First-principles data

Within LDA on r²SCAN+rVV10 geometries, a 180° domain wall on the (110) plane of Pca2_1 Hf₀.₇₅Zr₀.₂₅O₂ (a twin that exchanges a and b, by the operation (b,-a,-c), cations ordered with one Zr in each 12-atom cell) (remark: not checked against measurements; the cell's two walls differ) is found to have an EDW of 557.5 mJ/m² and an Eb for whole-wall migration by one step, oxygen staying within its cation tetrahedron of 93.5 mJ/m². a 180° domain wall on the (110) plane of Pca2_1 Zr₀.₇₅Hf₀.₂₅O₂ (with the tetragonal pattern kept and the polar layers shifted by half a cell, cations ordered with one Hf in each 12-atom cell) was studied in HSE06 on r²SCAN+rVV10 geometries (remark: not checked against measurements; the cell's two walls differ), where its EDW equals 322.3 mJ/m² and its Eb for whole-wall migration by one step, oxygen staying within its cation tetrahedron equals 17.7 mJ/m².